First-principles data

Pb4Sn2S3Se3 in P1, Bi substituting for Sn (next to 2 S and 4 Se), 1 in 4 / DFT (r2SCAN) (remark: doubtful: it includes the strain energy of another functional's geometry) / substitution energy 0.65 eV
6H-FeBaO3 in No. 194, Rh incorporated on the Fe sublattice (Rh_Fe) (site 1 of 2), substitution level 1/6 / DFT-LDA (remark: doubtful: it includes the strain energy of another functional's geometry) / substitution energy 2.25 eV